{"formula": "the gas-phase ligand exchange SiBr4 + AlH3 → SiHBr3 + AlH2Br", "xc": "ωB97X-D3(BJ)", "Si–Br bond distance (reacting bond, first reactant) [angstrom]": 2.18, "Mayer bond order (MBO) of the reactive Si–Br bond in the first reactant": 1.26, "first reactant's Hirshfeld charge on silicon [e]": 0.25, "R_Al–H (reacting bond in reactant 2) [angstrom]": 1.59, "Mayer bond order in reactant 2 of the Al–H bond involved in the reaction": 0.95, "Hirshfeld charge of the aluminum atom in the second reactant [e]": 0.49}
{"formula": "the reactant complex of the gas-phase reaction MoO2Br2 + Si(NH2)(OSiH3)3 → MoO2(NH2)Br + SiBr(OSiH3)3", "case": "singlet; second reactant: a molecular model of an amino group on oxide; surface modeled: silicon oxynitride", "xc": "ωB97X-D3(BJ)", "r_Si–Br (bond formed during the reaction) [angstrom]": 3.49, "bond order (Mayer) of the Si–Br bond formed on going from reactants to products": 0.02}
{"formula": "gas-phase silylation TS for TiBr4 + Si2Cl6 → Ti(SiCl3)Br3 + SiBrCl3", "case": "on the singlet surface", "xc": "ωB97X-D3(BJ)", "r_Si–Br (forming bond) [angstrom]": 2.40, "MBO of the forming Si–Br bond": 0.75}
{"formula": "transition state of the gas-phase ligand metathesis of MoO2Br2 with SiH(CH3)3 yielding MoH(O)2Br and SiBr(CH3)3", "case": "on the singlet surface", "xc": "ωB97X-D3(BJ)", "r_Si–Br (forming bond) [angstrom]": 2.66, "MBO of the forming Si–Br bond": 0.46}
{"formula": "transition state for the gas-phase protolysis reaction SiBr4 + HCOOH → SiBr3OCHO + HBr", "case": "on the singlet surface", "xc": "ωB97X-D3(BJ)", "length of the breaking Si–Br bond [angstrom]": 2.75, "Mayer bond index of the breaking Si···Br bond": 0.49, "length of the breaking H–O bond [angstrom]": 1.14, "Mayer bond index of the breaking H···O bond": 0.56, "r_Si–O (forming bond) [angstrom]": 1.74, "MBO of the forming Si–O bond": 0.88}
{"formula": "the intermediate in the aqueous cleavage of the Si-Br bond of Si(SiH3)3-Br (a cluster model of silicon after a halogen's etch) by water", "case": "3 further explicit waters, in pure water, associative path; at this point: adduct", "xc": "B3LYP-D4/C-PCM", "Si–Br(leaving group) distance [angstrom]": 2.853, "new-bond length d(Si–O) [angstrom]": 1.854, "angle subtended at the central atom by the added group and the leaving group [°]": 178}
{"formula": "the reactant complex of the gas-phase reaction MoO2Br2 + SiH(OSiH3)3 → MoH(O)2Br + SiBr(OSiH3)3", "case": "singlet; second reactant: a molecular model of a hydride; surface modeled: silica", "xc": "ωB97X-D3(BJ)", "r_Si–Br (bond formed during the reaction) [angstrom]": 3.54, "bond order (Mayer) of the Si–Br bond formed on going from reactants to products": 0.00}
{"formula": "intermediate in the aqueous cleavage of the Si-Br bond of Si(SiH3)3-Br (a cluster model of silicon after a halogen's etch) by HF2⁻", "case": "3 further explicit waters, etchant at 1 mol/L, associative path; at this point: adduct", "xc": "B3LYP-D4/C-PCM", "Si–Br(leaving group) distance [angstrom]": 2.877, "new-bond length d(Si–F) [angstrom]": 1.745, "angle subtended at the central atom by the added group and the leaving group [°]": 180}